| crystal | space group | system | method | computed smallest direct gap [eV] |
|---|---|---|---|---|
| S2ScTl | P63/mmc, No. 194 | +2% biaxial strain in the (0001) plane | r²SCAN | 1.733 |
| Pb2SSe | - | sheet, +4% uniaxial strain along a shortest lattice vector, other dimensions held | HSEsol | 1.827 |